Computed values

r2SCAN+rVV10 predicts that Zr3NbSe8 in R-3m has an enthalpy of formation of -1.4 eV per atom.
r2SCAN+rVV10 predicts that Cs2PtI2Br4 in I4/mmm has an enthalpy of formation of -1.1 eV per atom.
r2SCAN gives Hf4ZnGa11 in P4mm an enthalpy of formation of -0.4 eV per atom.
r2SCAN gives Ti4AuGeN2 in P-6m2 an enthalpy of formation of -1.3 eV per atom.
r2SCAN+U predicts that SrBe2MnF8 in C2/m has an enthalpy of formation of -3.6 eV per atom.
r2SCAN+rVV10 predicts that C6Br2F4 in P21/c has an enthalpy of formation of -0.6 eV per atom.
r2SCAN+rVV10 predicts that Sr2Sb2S5 in Ima2 has an enthalpy of formation of -1.2 eV per atom.
When W2C (hexagonal) is measured, the formation enthalpy is -26.4 kJ/mol (298 K). r2SCAN gives W2C in Pbcn an enthalpy of formation of 0.0 eV per atom.